Computed values

Q: What does rev-vdW-DF2 give for CH3C on the (321) surface of molybdenum?
A: The shortest bond from adsorbate C to surface Mo is 2.17 Å, the shortest bond from adsorbate H to surface Mo is 2.09 Å, the C-C bond length within the adsorbate is 1.51 Å and the longest C-H bond length within the adsorbate is 1.17 Å.